Calculated properties

When BaSrIrNiO6 [F-43m] is calculated with MACE-MPA-0 (machine-learned potential) (remark: doubtful: the cell and its end members may not have kept one structure), the excess enthalpy over a mechanical mixture of Fm-3m Ba2IrNiO6 and Fm-3m Sr2IrNiO6 is 4.979 meV atom⁻¹.